Computed values

Ta2MoC3 (C2/m), +1.5% uniaxial strain along [001], other dimensions held
functional: r2SCAN
theoretical band gap: 0.0 eV

W<sub>2</sub>MoSi<sub>6</sub> (No. 21), P = 8 GPa
functional: PBEsol
volume: 13 Å³/atom

HfW<sub>2</sub>TiO<sub>8</sub> (No. 35), -0.75% isotropic strain within the (001) plane
functional: revPBE
volume: 12 Å³/atom

tetragonal PtS, +1% isotropic strain within the (001) plane
functional: SevenNet-0 (machine-learned potential)
energy relative to the unstrained cell: 1.159 meV/atom
mean in-plane stress, positive in tension: 0.984 GPa